At the PET-OMat-S (machine-learned potential) level, the (010) surface of ordered TiSi0.5Ge0.5 (C2/m) (film thickness 5.5 Å) shows a specific surface energy of 1.57 J/m^2.
According to SevenNet-l3i5 (machine-learned potential), neutral Te on the Sb site (next to 6 Se) in a sheet of Sb3GaSe4Te2 (20-atom host supercell, chemical potentials taken from the elemental phases) has an energy of formation of 0.71 eV.
According to DFT-PBE, ordered Si0.5Sn0.5 (F-43m) has a VRH shear modulus G of 37.21 GPa, an aggregate Young's modulus Y (VRH) of 91.18 GPa, an elastic stiffness constant C11 of 91.22 GPa, an elastic stiffness constant C12 of 37.38 GPa, an elastic stiffness constant C44 of 46.21 GPa and a Poisson's ratio νH in the Hill approximation of 0.225.
According to DFT-HSE06, an isolated sheet of TiVP2Te6 (C2) (1 ML) has a calculated band gap of 0.00 eV.